Computed values

When an In atom (bonded to 6 O; 3.09 Å from the defect) at an O vacancy with one H 3.4 Å away (charge -1; as H on metal; the missing O was bonded to 2 In, 1 Ga and 1 Zn; the metals nearest to the vacant site are In at 1.9 Å, In at 1.9 Å, In at 2.5 Å, Zn at 2.5 Å and Ga at 3.3 Å) in amorphous 3:1:1 indium-gallium-zinc oxide is calculated with LAK on r2SCAN geometries (remark: such values missed their lab check, which had only other elements; a learned potential made the glass; metals trap two of the electrons, and in HSE06 such forms are almost never as stable as charge +1), the ¹¹⁵In nuclear quadrupole coupling constant (C_Q) is 277 MHz.
We ran LAK on r2SCAN geometries on an In atom (bonded to 6 O; 3.12 Å from the defect) at an O vacancy holding two H (charge +2; as one H on metal and a hydroxyl; the missing O was bonded to 2 In and 2 Ga; nearest metals Ga at 1.8 Å, Ga at 1.9 Å, In at 2.7 Å, In at 3.2 Å and Ga at 3.5 Å) in amorphous In-Ga-O with In:Ga = 2:1 (remark: such values missed their lab check, which had only other elements; a learned potential made the glass; includes a lasting rearrangement of the glass) and found that its ¹¹⁵In nuclear quadrupole coupling constant (C_Q) is -316 MHz.
When an In atom (bonded to 5 O; 2.76 Å from the defect) at interstitial H (charge +1; as a hydroxyl; nearest metals Zn at 2.3 Å, Zn at 2.3 Å, Zn at 2.6 Å, In at 2.6 Å and In at 2.8 Å) in amorphous In-Zn-O with In:Zn = 1:1 is calculated with LAK on r2SCAN geometries (remark: such values missed their lab check, which had only other elements; a learned potential made the glass), the ¹¹⁵In nuclear quadrupole coupling constant (C_Q) is -153 MHz.
When an In atom (bonded to 5 O; 3.61 Å from the defect) at an O vacancy (charge +2; the missing O was bonded to 1 In, 1 Ga and 2 Zn; nearest metals In at 2.2 Å, Zn at 2.3 Å, Ga at 2.5 Å, Zn at 2.6 Å and In at 3.6 Å) in amorphous 3:2:1 indium-gallium-zinc oxide is calculated with r2SCAN meta-GGA (remark: such values missed their lab check, which had only other elements; a learned potential made the glass; includes a lasting rearrangement of the glass), the ¹¹⁵In nuclear quadrupole coupling constant (C_Q) is -173 MHz and the quadrupole asymmetry parameter η is 0.72.
We ran LAK on r2SCAN geometries on an In atom (bonded to 5 O; 3.71 Å from the defect) at an O vacancy (charge +2; the missing O was bonded to 1 In and 2 Ga; nearest metals Ga at 1.8 Å, In at 1.9 Å, Ga at 2.9 Å, Ga at 3.2 Å and In at 3.7 Å) in amorphous In-Ga oxide (In:Ga = 1:1) (remark: such values missed their lab check, which had only other elements; a learned potential made the glass) and found that its ¹¹⁵In nuclear quadrupole coupling constant (C_Q) is 158 MHz.
We ran LAK on r2SCAN geometries on an In atom (bonded to 5 O at 2.07 to 2.20 Å) in amorphous In-Zn-O with In:Zn = 5:1 (defect-free, quenched sample 4) (remark: such values missed their lab check, which had only other elements; a learned potential made the glass) and found that its ¹¹⁵In nuclear quadrupole coupling constant (C_Q) is -129 MHz.
We ran r2SCAN meta-GGA on an In atom (bonded to 5 O; to 6 O without the defect; 2.64 Å from the defect) at an O vacancy holding one H (charge +1; as H on metal; the missing O was bonded to 1 In and 3 Zn; nearest metals Zn at 2.0 Å, Zn at 2.2 Å, In at 2.6 Å, Zn at 2.7 Å and Zn at 3.2 Å) in amorphous In-Zn-O with In:Zn = 1:5 (remark: such values missed their lab check, which had only other elements; a learned potential made the glass) and found that its ¹¹⁵In nuclear quadrupole coupling constant (C_Q) is 285 MHz and its quadrupole asymmetry parameter η is 0.34.
When an In atom (neighbours O at 2.08, 2.13, 2.14 and 2.16 Å; H at 1.85 Å; nearest metal In at 3.26 Å; 1.85 Å from the defect) at an O vacancy holding one H (charge +1; as H on metal; the missing O was bonded to 4 In; nearest metals In at 1.9 Å, In at 2.3 Å, In at 2.6 Å, In at 2.8 Å and In at 3.3 Å) in amorphous In-Ga oxide (In:Ga = 3:1) is calculated with LAK on r2SCAN geometries (remark: such values missed their lab check, which had only other elements; a learned potential made the glass), the ¹¹⁵In nuclear quadrupole coupling constant (C_Q) is 204 MHz and the quadrupole asymmetry parameter η is 0.60.
When an In atom (with a share of the trapped electrons; neighbours O at 2.09, 2.20, 2.20 and 2.46 Å; nearest metal In at 3.13 Å; 1.71 Å from the defect) at an O vacancy (charge 0; the missing O was bonded to 3 In and 1 Zn; nearest metals In at 1.7 Å, In at 2.2 Å, Zn at 2.3 Å, In at 2.7 Å and Zn at 3.4 Å) in amorphous In-Zn oxide (In:Zn = 2:1) is calculated with HSE06 on r2SCAN geometries (remark: such values missed their lab check, which had only other elements; a learned potential made the glass; it may ionize in a larger cell), the ¹¹⁵In nuclear quadrupole coupling constant (C_Q) is -260 MHz and the quadrupole asymmetry parameter η is 0.35.
We ran LAK on r2SCAN geometries on an In atom (bonded to 6 O at 2.07 to 2.26 Å) in amorphous In2O3 (a-In2O3) (defect-free, quenched sample 6) (remark: such values missed their lab check, which had only other elements; a learned potential made the glass) and found that its ¹¹⁵In nuclear quadrupole coupling constant (C_Q) is -210 MHz.
When an In atom (bonded to 5 O and 1 H; to 7 O without the defect; 2.25 Å from the defect) at interstitial H (charge -1; as H on metal; nearest metals In at 1.7 Å, In at 2.3 Å, Ga at 3.0 Å, In at 3.1 Å and Ga at 3.1 Å) in amorphous In-Ga-O with In:Ga = 1:2 is calculated with LAK on r2SCAN geometries (remark: such values missed their lab check, which had only other elements; a learned potential made the glass; usually not the lowest form at this charge), the ¹¹⁵In nuclear quadrupole coupling constant (C_Q) is -254 MHz.
When an In atom (bonded to 6 O; 3.92 Å from the defect) at interstitial H (charge +1; as a hydroxyl; nearest metals Ga at 2.5 Å, In at 2.6 Å, In at 2.8 Å, In at 2.8 Å and In at 3.1 Å) in amorphous 2:3:1 indium-gallium-zinc oxide is calculated with HSE06 on r2SCAN geometries (remark: such values missed their lab check, which had only other elements; a learned potential made the glass; the sign means little, as η is near 1), the ¹¹⁵In nuclear quadrupole coupling constant (C_Q) is -78 MHz.
We ran LAK on r2SCAN geometries on an In atom (bonded to 6 O at 2.13 to 2.30 Å) in amorphous 10:1:1 indium-gallium-zinc oxide (defect-free, quenched sample 7) (remark: such values missed their lab check, which had only other elements; a learned potential made the glass) and found that its ¹¹⁵In nuclear quadrupole coupling constant (C_Q) is 208 MHz.
When an In atom (bonded to 5 O; to 6 O without the defect; 2.30 Å from the defect) at an O vacancy (charge 0; the missing O was bonded to 2 In and 2 Zn; nearest metals In at 1.6 Å, Zn at 1.8 Å, In at 2.3 Å, Zn at 2.5 Å and Zn at 3.4 Å) in amorphous 2:1:3 indium-gallium-zinc oxide is calculated with r2SCAN meta-GGA (remark: such values missed their lab check, which had only other elements; a learned potential made the glass; the sign means little, as η is near 1), the ¹¹⁵In nuclear quadrupole coupling constant (C_Q) is 174 MHz and the quadrupole asymmetry parameter η is 0.94.
We ran HSE06 on r2SCAN geometries on an In atom (bonded to 5 O; 3.38 Å from the defect) at interstitial H (charge +1; as a hydroxyl; nearest metals Ga at 2.4 Å, Zn at 2.5 Å, Ga at 3.2 Å, Ga at 3.3 Å and In at 3.4 Å) in amorphous InGaZnO4 (cooled at 270 K/ps) (remark: such values missed their lab check, which had only other elements; a learned potential made the glass) and found that its ¹¹⁵In nuclear quadrupole coupling constant (C_Q) is -104 MHz.
We ran LAK on r2SCAN geometries on an In atom (bonded to 6 O at 2.11 to 2.29 Å) in amorphous In-Zn-O with In:Zn = 1:2 (defect-free, quenched sample 6) (remark: such values missed their lab check, which had only other elements; a learned potential made the glass) and found that its ¹¹⁵In nuclear quadrupole coupling constant (C_Q) is -135 MHz.
We ran r2SCAN meta-GGA on an In atom (bonded to 5 O; 2.97 Å from the defect) at an O vacancy holding one H (charge +1; as H on metal; the missing O was bonded to 1 In, 1 Ga and 1 Zn; nearest metals Ga at 1.9 Å, Zn at 2.2 Å, Zn at 2.7 Å, In at 3.0 Å and Ga at 3.7 Å) in amorphous In-Ga-Zn oxide (In:Ga:Zn = 2:1:2) (remark: such values missed their lab check, which had only other elements; a learned potential made the glass) and found that its ¹¹⁵In nuclear quadrupole coupling constant (C_Q) is 194 MHz and its quadrupole asymmetry parameter η is 0.19.